When InMg2PN4 (Pmn21) is calculated with DD-r2SCANH with spin-orbit coupling, the excess of the least direct gap over the band gap by DD-r2SCANH is 0.03 eV.
When Cu5Pd2 (C2/c) is calculated with r²SCAN, the shear modulus is 48 GPa and the Young's modulus is 132 GPa.
We ran HSE06 on orthorhombic silicon diarsenide and found that its theoretical band gap is 1.54 eV.
When CuAs2 (P21/c) is calculated with r²SCAN, the density is 6.09 g/cm³, the energy above competing phases is 0 meV/atom and the cohesive energy is 3.21 eV/atom. Experimentally, it has a density of 5.97 g/cm³ (paxite, calculated from X-ray cell).